According to r²SCAN, the (112) surface of Na3AgAl4O8 [P-4] has a surface formation energy of 1.62 J m-2.
According to r2SCAN+rVV10, Sr9Bi2Te6 [P2_1/c] has a crystal density of 4.99 g cm⁻³, an E_hull (compound itself excluded from the hull) of 41 meV/atom and a cohesive energy Ec of 3.95 eV atom⁻¹.
At the r²SCAN level, ThTaN3 [Pnma] shows a crystal density of 11.54 g cm⁻³, an E_hull (compound itself excluded from the hull) of -174 meV/atom and a cohesive energy Ec of 7.36 eV atom⁻¹.
At the r2SCAN+rVV10 level, Sn4Se9 [P-3m1] shows a V/N of 26.0 Å³/atom.
At the RPA, on RPBE's structures level, a (0001)-oriented Pt3Ag surface [R-3m] shows a RPA adsorption energy of CO of -1.25 eV.
According to r²SCAN, Ti6Ga2Ge4C3 [C2/c] has a modulus of rigidity (G) of 90 GPa and a tensile modulus of 222 GPa.
According to r²SCAN, Ti2Ta5W2Hg2B16 [R-3m] has a V/N of 10.1 Å³/atom.
At the r²SCAN level, BaPd [Cmcm] shows a formation energy of -0.58 eV atom⁻¹.
According to r²SCAN, ErScNi [P-62m] (remark: 4f levels left out) has a computed bandgap of 0.00 eV.
At the r²SCAN level, a (201)-oriented Pd4AgHg3 surface [P4/mmm] shows an E_vac − EF of 4.64 eV.
According to r²SCAN, a (001)-oriented Mn2FePt5 surface [P4/mmm] has a surface formation energy of 1.95 J m-2.
According to r²SCAN, Ti3Te2O12 [P-31c] has a crystal density of 4.97 g cm⁻³, an E_hull (compound itself excluded from the hull) of 48 meV/atom and a cohesive energy Ec of 5.25 eV atom⁻¹.
According to r²SCAN, Ti2Mo2Tc [R-3m] has a V/N of 15.4 Å³/atom.
At the r²SCAN level, Ta2O5 [Cmc2_1] (no spin) shows a formation energy of -3.04 eV atom⁻¹. Experimentally, Ta2O5 (phase not stated) has a formation enthalpy of -2050 kJ/mol (298 K).
At the r2SCAN+rVV10 level, the (001) surface of SrCu2SiS4 [I-42m] shows an ionization energy of 5.30 eV.
According to r²SCAN, Ag7Hg2 [P-3m1] has a V/N of 18.6 Å³/atom.